First-principles data

Rb2NbO3F (space group I4mm) by DFT (LDA) (remark: doubtful) → average electron effective mass 0.40 m₀
As2 Ge1 Te4 (space group R-3m) by DFT-r2SCAN (remark: doubtful: the gap is so narrow that the bands may be inverted) → average electron effective mass 0.05 m₀
Pb4 Se5 Sr1 (space group Immm) by DFT-r2SCAN (remark: doubtful) → average electron effective mass 0.36 m₀
Ba1 I1 Sb1 Sr1 (space group R3m) by GLLB-SC → average electron effective mass 0.45 m₀
Hg1 Te3 Zn2 (space group P3m1) by DFT-PBEsol → average electron effective mass 0.03 m₀
Bi1 Ga1 O3 (space group R-3) by optPBE-vdW → average electron effective mass 0.95 m₀
Ag1 S2 Y1 (space group P-42_1m) by r2SCAN+SOC → average electron effective mass 0.48 m₀
Cd4 S3 Te1 (space group Cm) by BLYP → average electron effective mass 0.10 m₀
As1 Cs4 Mg1 P1 (space group R3m) by DFT-PBEsol → average electron effective mass 0.25 m₀
Cd1 Mg2 Te5 Zn2 (space group I-4m2) by TM → average electron effective mass 0.14 m₀
S4 Sn1 Te1 (space group Pmn2_1), 2D form, 3 layers by HSE06+D3(BJ) (remark: doubtful) → average electron effective mass 0.42 m₀
MgZn4O5 (space group Immm) by TASK → average electron effective mass 0.28 m₀
Al1 Cd1 Cu1 S3 (space group Cm) by r2SCAN+D3(BJ)-ATM → average electron effective mass 0.21 m₀
Cd1 Pb1 Se4 Sn2 (space group C2/m) by DFT (LDA) (remark: doubtful: the gap is so narrow that the bands may be inverted) → average electron effective mass 0.17 m₀
As3 Sb1 Se8 (space group Cm) by rev-vdW-DF2 (remark: doubtful) → average electron effective mass 0.27 m₀
F2 Nb1 S2 (space group P-1) by rVV10 (remark: doubtful) → average electron effective mass 2.09 m₀
BaPo (barium polonide) (space group Fm-3m) by r2SCAN+D4+SOC → average electron effective mass 0.35 m₀
Be3Se2S (space group C2/m) by rev-vdW-DF2 (remark: doubtful) → average electron effective mass 0.51 m₀
Ca1 Mg1 P2 Se6 (space group R3), 2D form, 2 layers by MGGAC → average electron effective mass 0.47 m₀
TiS3 (titanium trisulfide) (space group Cmcm), 2D form, 1 layer by rVV10 → average electron effective mass 0.65 m₀
Ca1 O4 Sr3 (space group Pm-3m) by LDA (VWN) → average electron effective mass 0.53 m₀
H4 Pd1 Rb2 (space group I4/mmm) by DFT-r2SCAN → average electron effective mass 0.79 m₀
Br6 Mn1 V2 (space group C2/m) by rVV10 (remark: not the ground state; doubtful) → average electron effective mass 1.82 m₀
Al2 As1 In2 Sb3 (space group P1) by DFT-r2SCAN → average electron effective mass 0.07 m₀